DFT results

DFT-r2SCAN run on low-density amorphous structure of InGaZnO4 at 5.53 grams per cubic centimetre, H atom (neighbours Ga at 1.60 Å (which has 3 O), In at 2.20 Å (5 O); nearest O at 2.62 and 2.69 Å) at an O vacancy holding two H (charge +2; as one H on metal and a hydroxyl; the missing O was bonded to 1 In and 2 Ga; nearest metals Ga at 1.7 Å, In at 2.2 Å, Ga at 2.5 Å, Zn at 3.0 Å and Ga at 3.5 Å) (remark: such values missed their lab check, which had only other elements; a learned potential made the glass) finished: nuclear quadrupole coupling constant C_Q of ²H = 0.068 MHz, quadrupolar asymmetry parameter ηQ = 0.15